Simulation summary

* Ag2Au2SnPbO4 [C2]: DFT (r2SCAN) (remark: doubtful) orientationally averaged electronic relative permittivity εr,∞ 7.762, polarization-averaged long-wavelength refractive index 2.786
* ordered LiBa0.5Ca0.5As [P-3m1, #164]: DFT-PBEsol (remark: doubtful) orientationally averaged electronic relative permittivity εr,∞ 10.02, average κL at 300 K 1.556 W/mK, in-plane (⊥ c) lattice thermal conductivity at 300 K 1.841 W/mK, lattice thermal conductivity κL along c at 300 K 0.985 W/mK, isotropic average of the lattice thermal conductivity tensor at 300 K in the absence of isotopic disorder 1.570 W/mK, polarization-averaged long-wavelength refractive index 3.166
* ordered Mg0.5Cd0.5Te [Pmc21, #26]: r2SCAN+D4 orientationally averaged electronic relative permittivity εr,∞ 5.974, polarization-averaged long-wavelength refractive index 2.444
* KTlS3 [Cmc21, #36]: DFT (r2SCAN) (remark: doubtful) orientationally averaged electronic relative permittivity εr,∞ 5.896, polarization-averaged long-wavelength refractive index 2.428